O vacancy with added H near the amorphous Al₂O₃/amorphous SiO₂ interface (1.2 Å into the amorphous Al2O3 from interface 1) was studied in TASK (remark: one site in one model; the passivant doesn't stay bonded at the defect; includes a wider rearrangement of the stack; the same calculation in HSE06 missed its lab check), where its (+3/+1) charge transition level above the a-Al₂O₃ VBM equals 1.98 eV.